DFT results

formula	space group	case	functional	remark	result
yttrium oxide	R-3c	neutral hydrogen interstitial, 30 atoms per supercell	LDA	-	net spin magnetic moment per cell 1 Bohr magnetons; largest on-site spin moment 0.355 Bohr magnetons
Sr2CaF6	P-3m1	neutral H interstitial, 36-atom cell	LDA	-	net spin magnetic moment per cell 1 Bohr magnetons
InAlN2	Cm	neutral indium interstitial, 36 atoms per supercell	r²SCAN	doubtful: the moment doesn't fit the electron count, so bands are partly filled on this k-mesh	net spin magnetic moment per cell 0.702 Bohr magnetons; largest on-site spin moment 0.057 Bohr magnetons
HfZrSi2O8	I-4	substitutional chlorine impurity at the oxygen site (site 1 of 2), on 1 of 16 sublattice sites	AM05	-	net spin magnetic moment per cell 1 Bohr magnetons; largest on-site spin moment 0.273 Bohr magnetons
SrCaTi2O6	I-42m	Sb substituting for Ti, 1 in 8	revPBE	doubtful: the moment doesn't fit the electron count, so bands are partly filled on this k-mesh	net spin magnetic moment per cell 0.556 Bohr magnetons; largest on-site spin moment 0.113 Bohr magnetons
WS3	Pm-3m	V substituting for W, 1 in 8	LDA+U	doubtful	net spin magnetic moment per cell 0.291 Bohr magnetons; largest on-site spin moment 0.013 Bohr magnetons
GeSi3O8	P-4	substitutional arsenic impurity at the oxygen site (next to 2 Si), on 1 of 16 sublattice sites	MS2	-	net spin magnetic moment per cell 1 Bohr magnetons; largest on-site spin moment 0.322 Bohr magnetons
zirconium silicate	F-43m	substitutional aluminum impurity at the silicon site, on 1 of 4 sublattice sites	LDA	-	net spin magnetic moment per cell 1 Bohr magnetons; largest on-site spin moment 0.150 Bohr magnetons
LiMg6MnO8	P4/mmm	neutral oxygen-site vacancy (next to 2 Li and 4 Mg), 32 atoms per supercell	HSE	-	net spin magnetic moment per cell 8.61 Bohr magnetons; largest on-site spin moment 3.899 Bohr magnetons
dicesium trisulfide	Cmc21	substitutional arsenic impurity at the sulfur site (7-fold site), dopant: As, 5.56%	GGA-PBE	-	net spin magnetic moment per cell 1 Bohr magnetons; largest on-site spin moment 0.698 Bohr magnetons
Mg2ZnS3	P-3m1	substitutional gold impurity at the zinc site, on 1 of 4 sublattice sites	PBEsol+D3	doubtful	net spin magnetic moment per cell 0.323 Bohr magnetons; largest on-site spin moment 0.092 Bohr magnetons
Ga5P3As2	Cm	neutral arsenic-site vacancy (site 2 of 2), 30 atoms per supercell	GGA-PBEsol	doubtful	net spin magnetic moment per cell 0.105 Bohr magnetons; largest on-site spin moment 0.015 Bohr magnetons
BiSbTe2	P3m1	substitutional lead impurity at the antimony site (site 3 of 3), on 1 of 9 sublattice sites	GGA-PBE	doubtful	net spin magnetic moment per cell 0.429 Bohr magnetons; largest on-site spin moment 0.040 Bohr magnetons
double perovskite Na2LiAlH6	-	substitutional lead impurity at the lithium site, on 1 of 4 sublattice sites	r²SCAN	doubtful	net spin magnetic moment per cell 0.403 Bohr magnetons; largest on-site spin moment 0.046 Bohr magnetons
C	Fmmm	neutral H interstitial, 24-atom cell	rev-vdW-DF2	doubtful	net spin magnetic moment per cell 0.377 Bohr magnetons; largest on-site spin moment 0.033 Bohr magnetons
Ni6MnO8	R-3m	neutral Mn-on-Ni antisite (site 2 of 2), 30-atom cell	PBEsol+U	doubtful	net spin magnetic moment per cell 3 Bohr magnetons